{"compound": "TcTiO₄", "space_group": "P4̄2₁m, #113", "method": "r²SCAN", "ρ [g cm⁻³]": 5.40, "decomposition energy (negative if stable) [meV atom⁻¹]": 8, "atomization energy per atom [eV per atom]": 6.21}
{"compound": "BeH₅B", "space_group": "C222₁, #20", "method": "r²SCAN", "ρ [g cm⁻³]": 0.58, "decomposition energy (negative if stable) [meV atom⁻¹]": 48, "atomization energy per atom [eV per atom]": 3.17}
{"compound": "cupric oxide (CuO)", "space_group": "I4₁/acd, #142", "method": "r2SCAN+U+rVV10", "ρ [g cm⁻³]": 6.88, "expt.": "CuO (tenorite, C2/c): density = 6.4 g/cm³"}
{"compound": "TiBaO", "space_group": "Cmcm, #63", "method": "r²SCAN", "ρ [g cm⁻³]": 4.28, "atomization energy per atom [eV per atom]": 5.05, "density of states at the Fermi energy [per eV per atom]": 0.32}